- WC-type TaC (11-20) surface, 7.6 Å film: GGA-PBEsol (remark: doubtful: it includes the strain energy of another functional's geometry) surface energy 2.8 J/m2 [experiment: TaC (phase not stated): mean surface energy 1.29 J/m² (1373 K)]
- rhombohedral AlGaO3 (space group R32, rhombohedral), neutral Al vacancy (V_Al), 40-atom cell: GGA-PBE net spin moment of the cell 3 μB, largest spin moment on one atom 0.332 μB